Within HSE06, interstitial molecular N₂ in amorphous In-Ga-Zn-O with In:Ga:Zn of 4:2:3 (at a site beside a void where it rests at charge 0 as an N2 molecule, with N bonded to Zn at 2.42 Å, and N bonded to Zn at 2.27 Å, Fermi level at the conduction band minimum, against N2 gas) (remark: a learned potential made the glass; not checked against measurements; without dispersion; one site in one model) is found to have a formation energy of the defect in the 0 charge state of 1.70 eV.
Within r2SCAN+rVV10//rev-vdW-DF2, Ni(CH2CHCH)Cp adsorbed on Ni/Si-terminated NiSi(111) (remark: the same calculation in rev-vdW-DF2 missed its lab check) is found to have a formation energy relative to Ni(s), CH₄(g) and H₂(g) of 7.68 eV.
Within optB88-vdW//rev-vdW-DF2, MoF adsorbed on Mo(110) precovered with 10.7 F per nm² (1.12 nm² cell) (remark: the same calculation in rev-vdW-DF2 missed its lab check on clean surfaces; the layer rearranges into a higher form than its reference, and a lower one may exist; the layer has a lower arrangement that the search missed) is found to have a formation energy relative to Mo(s), HF(g) and H₂(g) of 0.23 eV and a weakening of adsorption relative to the clean surface (positive if weaker) of 0.72 eV.
Within RPBE//rev-vdW-DF2, RuH(PF₃)₄ on Ru(0001) (remark: the same calculation in rev-vdW-DF2 missed its lab check; a bond is so stretched that an adsorbate may be little more than its pieces; some starts fell apart, so it may be short-lived) is found to have a formation energy referenced to solid Ru and gas-phase HF, PH₃ and H₂ of -5.29 eV.
H* on O-precovered, Si-terminated tetragonal MoSi₂(112) (14.5 O/nm²) (supercell area of 1.24 nm²) was studied in RPBE//rev-vdW-DF2 (remark: the same calculation in rev-vdW-DF2 missed its lab check on clean surfaces; the surface itself rearranges; the layer has a lower arrangement that the search missed; may include a further rebuilding of the surface), where its ΔE_form, H₂(g) reference equals -0.46 eV and its weakening of adsorption relative to the clean surface (positive if weaker) equals 0.01 eV.
SiH₃SiH₂ on Cu(111) was studied in rev-vdW-DF2 (remark: this method missed its lab check), where its formation energy (reference species: SiH₄(g), H₂(g)) equals -0.81 eV.
Within r2SCAN, O interstitial in amorphous In-Ga-O (In:Ga = 1:5) (where, in charge state 0, a peroxide bond joins an O with 1.91 and 2.07 Å bonds to Ga and an O with 1.98 and 2.29 Å bonds to Ga, E_F at the conduction band bottom, referenced to half the energy of O₂) (remark: a learned potential made the glass; not checked against measurements, and a related check on crystals missed; one site in one model) is found to have a formation energy of the defect in the 0 charge state of 1.04 eV and a formation energy of the defect in the -2 charge state of -0.85 eV.
H_O (one H on an O site) in amorphous In-Ga-Zn oxide with In:Ga:Zn = 3:1:1 (chemical potentials from (1/2)O₂ and (1/2)H₂, E_F at the CB edge, mean value for 4 sites with 2 In/2 Zn coordination) was studied in HSE06 (remark: a learned potential made the glass; not checked against measurements; some of its traps are shallow in r2SCAN, and may ionise in a larger cell), where its formation energy of the defect in the -1 charge state equals 4.57 eV.
Within r2SCAN+rVV10//rev-vdW-DF2, Cu(vtms) adsorbed on Al-terminated θ-CuAl2(001) (vtms: vinyltrimethylsilane, SiC5H12) (remark: the same calculation in rev-vdW-DF2 missed its lab check) is found to have a formation energy referenced to solid Cu and gas-phase CH₄, SiH₄ and H₂ of 2.53 eV.
Within RPBE//rev-vdW-DF2, Al(CH₃)F on the mixed aluminum/rhodium-terminated RhAl (110) surface (remark: the same calculation in rev-vdW-DF2 missed its lab check) is found to have a formation energy referenced to solid Al and gas-phase CH₄, HF and H₂ of -1.84 eV.
Within rev-vdW-DF2, Sc(CH₃NCH₂)(N(CH₃)₂)2(ads) on Al₃Sc(111) with Al/Sc surface termination (remark: this method missed its lab check) is found to have a formation energy referenced to solid Sc and gas-phase CH₄, NH₃ and H₂ of 2.43 eV.
Within HSE06, amorphous In-Ga-O (In:Ga = 1:2) containing one interstitial O₂ molecule (site next to a void, relaxing at q = 0 to triplet O₂ with no O–metal bonds, Fermi level at the CBM, referenced to gas-phase O₂) (remark: a learned potential made the glass; not checked against measurements, and a related check on crystals missed; without dispersion; one site in one model; includes a lasting rearrangement of the glass) is found to have a formation energy of the defect in the -1 charge state of 0.70 eV and a formation energy of the defect in the -2 charge state of 0.09 eV.
one rhodium atom adsorbed on the (111) surface of rhodium already carrying 6.0 nitrogen atoms per square nanometer (supercell area of 1.01 nm²) was studied in rev-vdW-DF2 (remark: this method missed its lab check on clean surfaces; the layer has a lower arrangement that the search missed), where its formation energy relative to Rh(s) equals 1.07 eV and its weakening of adsorption relative to the clean surface (positive if weaker) equals -0.47 eV.
interstitial O in amorphous Ga2O3 (at a site where it rests at charge 0 as a peroxide ion, with O bonded to Ga at 2.07 Å, Ga at 2.08 Å, and O bonded to Ga at 1.92 Å, Ga at 1.96 Å, Fermi level at the conduction band minimum, against ½O2) was studied in r2SCAN (remark: a learned potential made the glass; not checked against measurements, and a related check on crystals missed; one site in one model), where its formation energy of the defect in the 0 charge state equals 0.55 eV and its formation energy of the defect in the -2 charge state equals -1.84 eV.
Within rev-vdW-DF2, SiH2I adsorbed on Si-terminated NiSi2(111) (remark: this method missed its lab check) is found to have an E_f [SiH₄(g)/HI(g)/H₂(g) reference] of -1.57 eV.
Cl_O in amorphous In-Ga oxide (In:Ga = 3:1) (O site, originally CN = 3 with r(O–Ga) = 1.81, 1.99 Å and r(O–In) = 2.10 Å, E_C − E_F = 0, w.r.t. ½Cl₂ and ½O₂) was studied in r2SCAN (remark: a learned potential made the glass; not checked against measurements; one site in one model), where its formation energy of the defect in the +1 charge state equals 1.95 eV.